First-principles data

Q: What does HSE06 hybrid DFT give for monoclinic Al4Ag3Zn5 (Cm) (remark: doubtful: the cell and its end members may not have kept one structure)?
A: The enthalpy of mixing ΔH_mix from the Cmcm end members Ag2Al and Zn2Al is -16.65 meV/atom.